AM05 gives Mg4NAsCl2 (space group I-4m2) (remark: doubtful) a hole eff. mass (directional harmonic avg.) of 0.839 m0.
r2SCAN+rVV10 predicts that MgSnO₂ (space group Imma, No. 74) has a hole eff. mass (directional harmonic avg.) of 0.443 m0.
optB88-vdW predicts that TiSi₂O₆ (space group C222, No. 21) has a hole eff. mass (directional harmonic avg.) of 2.006 m0.
PBE+D3 gives KNaH₂Te₂ (space group Pm, No. 6) (+3.6% [010] uniaxial strain) a hole eff. mass (directional harmonic avg.) of 0.643 m0.
GGA-PBE gives PbZnSe₂ (space group P3m1, No. 156) (pressurized to 4 GPa) a hole eff. mass (directional harmonic avg.) of 0.412 m0.
GGA-PBE predicts that Ga2CS (space group R3m) (-1% uniaxial strain along [0001]) has a hole eff. mass (directional harmonic avg.) of 0.286 m0, a strain energy of 0.560 meV per atom and a uniaxial stress (+ tensile, − compressive) of -1.080 GPa.
GGA-PBE predicts that Ga₂AlPAs₂ (space group I4̄m2, No. 119) has a hole eff. mass (directional harmonic avg.) of 0.179 m0.
LDA gives CsH2PO4 (space group P21/m) (+1.12% shear strain between [001] and [010]) (remark: doubtful) a hole eff. mass (directional harmonic avg.) of 5.138 m0.
LDA gives SnGe₃Se₄ (space group Pm, No. 6) (under +2.25% shear between [010] and [001]) a hole eff. mass (directional harmonic avg.) of 0.348 m0, a strain energy of 0.491 meV per atom and a shearing stress (τ) of 0.308 GPa.
GGA-PBE gives Zn₂SeTe (space group P3m1, No. 156) a hole eff. mass (directional harmonic avg.) of 0.228 m0.
GGA-PBEsol predicts that Na₂TaNO₆ (space group R32, No. 155) (remark: doubtful) has a hole eff. mass (directional harmonic avg.) of 1.826 m0.
r2SCAN+D4 gives moissanite-6H (SiC) (-1.2% isotropic strain within the (112̄0) plane) a hole eff. mass (directional harmonic avg.) of 0.562 m0. In the lab, unstrained SiC (6H, P63mc) shows a hole mass of 1 m_e (single overall value).
PBE+D3 predicts that MgZnO₂ (space group P3m1, No. 156) (+0.75% [0001] uniaxial strain) has a hole eff. mass (directional harmonic avg.) of 1.041 m0.
PBEsol+SOC gives NaBr (space group Fm3̄m, No. 225) (fixed NaCl cell) a hole eff. mass (directional harmonic avg.) of 0.767 m0.
GGA-PBEsol predicts that Ba₃P₄ (space group Fdd2, No. 43) has a hole eff. mass (directional harmonic avg.) of 0.974 m0.
GGA-PBEsol gives Cs2MnSe2 (space group Ibam) (on the lattice of Cs2MnTe2) (remark: doubtful) a hole eff. mass (directional harmonic avg.) of 1.335 m0.
optB88-vdW predicts that HfSnTe4 (space group I-4) (-2.4% biaxial strain in the (001) plane) (remark: doubtful: the gap is so narrow that the bands may be inverted) has a hole eff. mass (directional harmonic avg.) of 0.464 m0.
GGA-PBE gives ZrOS (space group F4̄3m, No. 216) a hole eff. mass (directional harmonic avg.) of 0.563 m0.
GGA-PBE predicts that Ge₂STe (space group Cm, No. 8) (-2.4% [100] uniaxial strain) (remark: doubtful) has a hole eff. mass (directional harmonic avg.) of 0.157 m0.
GGA-PBE gives B₃NP₂ (space group P3m1, No. 156) (+1.5% uniaxial deformation along [112̄0], cell otherwise fixed) a hole eff. mass (directional harmonic avg.) of 0.354 m0, a strain energy of 2.356 meV per atom and a uniaxial stress (+ tensile, − compressive) of 5.174 GPa.
GGA-PBE gives Mg₂GeSnN₄ (space group Pc, No. 7) ((001) plane strained biaxially by +2%, remaining dimensions unchanged) a hole eff. mass (directional harmonic avg.) of 0.508 m0, a strain energy of 9.351 meV per atom and an average in-plane stress (tensile positive) of 5.651 GPa.
r²SCAN predicts that Sc2In2Al3N7 (space group R3m) (-3% biaxial strain in the (0001) plane, other dimensions held) has a hole eff. mass (directional harmonic avg.) of 0.629 m0, a strain energy of 37.09 meV per atom and an average in-plane stress (tensile positive) of -19.83 GPa.
rev-vdW-DF2 gives GeBiSbS₄ (space group R3m, No. 160) (-1% isotropic strain within the (0001) plane) (remark: doubtful: the gap is so narrow that the bands may be inverted) a hole eff. mass (directional harmonic avg.) of 0.477 m0.
PBE+D3(BJ) gives Ga₄TeSeS₂ (space group P3m1, No. 156) a hole eff. mass (directional harmonic avg.) of 0.246 m0, a Voigt–Reuss–Hill shear modulus of 19.86 GPa, a modulus of elasticity (Hill average) of 49.44 GPa, an elastic stiffness constant C11 of 92.83 GPa and an elastic stiffness constant C12 of 24.47 GPa.
revPBE+D3(BJ) predicts that Zn₂GeSiN₄ (space group Pc, No. 7) ((010) plane strained biaxially by +3%, remaining dimensions unchanged) (remark: doubtful) has a hole eff. mass (directional harmonic avg.) of 1.138 m0.
optB88-vdW gives ScAlNb₂O₈ (space group C222, No. 21) (+3.6% isotropic strain within the (010) plane) (remark: doubtful) a hole eff. mass (directional harmonic avg.) of 1.739 m0.
GGA-PBE predicts that HfSn3O8 (space group C2/m) (+0.8% biaxial strain in the (001) plane) has a hole eff. mass (directional harmonic avg.) of 1.663 m0.
GGA-PBE predicts that Li₃CuC₂O₆ (space group C2/m, No. 12) (pressurized to 12 GPa) (remark: doubtful) has a hole eff. mass (directional harmonic avg.) of 1.986 m0.
PBE+D3(BJ) predicts that GaAl2P3 (space group P3m1) has a hole eff. mass (directional harmonic avg.) of 0.291 m0.
GGA-PBE gives a sheet of Sn₃V₂O₈ (biaxial in-plane strain ε = +1.2%) a hole eff. mass (directional harmonic avg.) of 1.369 m0, a strain energy of 0.354 meV per atom and an avg. in-plane σ2D (tension > 0) of 0.326 N/m.
GGA-PBE predicts that InGa₂AlO₆ (space group Cm, No. 8) (-0.8% isotropic strain within the (001) plane) (remark: doubtful) has a hole eff. mass (directional harmonic avg.) of 3.262 m0.
GGA-PBE predicts that a sheet of MoSeTe has a hole eff. mass (directional harmonic avg.) of 0.818 m0 and an average in-plane Young's modulus Y2D of 90.48 N/m.